First-principles data

LaZn2Al2 [No. 139], neutral zinc-on-lanthanum antisite defect, supercell size: 25 atoms | DFT (r2SCAN) | N(E) within ~0.4 eV of E_F: 0.317 states/eV per atom
LaTeO4F [No. 12], (010)-oriented surface, 7.6 Å slab | DFT (LDA) (remark: doubtful: it includes the strain energy of another functional's geometry) | surface formation energy: 0.41 J m-2
Si5C [P2/m], As substituting for Si (site 3 of 5), 1 in 20 | hybrid DFT (HSE06) | N(E) within ~0.4 eV of E_F: 0.079 states/eV per atom
Cu8Al15NiO32 [No. 166] | optPBE-vdW | N(E) within ~0.4 eV of E_F: 0.476 states/eV per atom | electron spin polarization in an energy window around E_F: -66.77 % | highest spin moment of any atom: 0.610 μB
La4RhO7 [No. 12], neutral lanthanum self-interstitial, 36-site supercell, all Δμ = 0 relative to the elemental phases | DFT-PBEsol | formation energy: -1.25 eV
Fr2NaFeCl6 [No. 225], (110)-oriented surface, 14.6 Å slab | DFT-PBEsol | net magnetization: 0.50 Bohr magnetons per atom
TaNb2Si2 [No. 127], neutral niobium vacancy, 30-site supercell, all Δμ = 0 relative to the elemental phases | hybrid DFT (HSE06) (remark: doubtful: it includes the strain energy of another functional's geometry) | formation energy: 2.74 eV
MgZn6Ga2 [No. 71], (010)-oriented surface, 14.9 Å slab | r2SCAN+D3(BJ) | work function φ: 4.38 eV
Ga6AlAsSb6 [No. 160] | DFT-PBEsol | a-axis lattice constant: 4.285 angstrom | c: 73.43 angstrom
strontium copper oxychloride [No. 139], neutral strontium vacancy, 35-site supercell, all Δμ = 0 relative to the elemental phases | AM05 (remark: doubtful: it includes the strain energy of another functional's geometry) | formation energy: 6.78 eV
YbAl2Si2 [No. 164], neutral hydrogen interstitial defect, supercell size: 30 atoms | r2SCAN+SOC (remark: doubtful: the average over energy may be far from the value at the Fermi level itself, and can even change the other way) | N(E) within ~0.4 eV of E_F: 1.926 states/eV per atom
diniobium carbide [No. 164], aluminum incorporated on the niobium sublattice, site fraction 1/18 | r2SCAN-L | N(E) within ~0.4 eV of E_F: 0.463 states/eV per atom
BaRhIrSn2 [P4/nmm], neutral Ir-on-Rh antisite, 30-atom cell, from the pure elements | DFT-PBEsol | formation energy: 0.49 eV
TiNbSi [P31m], Mg substituting for Ti, 1 in 9 | DFT (r2SCAN) | a-axis lattice constant: 6.812 angstrom | c: 3.555 angstrom | doped-site bond distance d_avg, averaged over the 12 nearest neighbours: 2.855 angstrom | change in cell volume per atom: 0.171 %
NaAlSe2 [No. 140], (100)-oriented surface, 15.1 Å slab | DFT (LDA) | E_vac − E_CBM: 4.13 eV
SbS [P-3m1], neutral Sb vacancy (site 1 of 3), 36-atom cell, Sb-rich | rev-vdW-DF2 | formation energy: 1.18 eV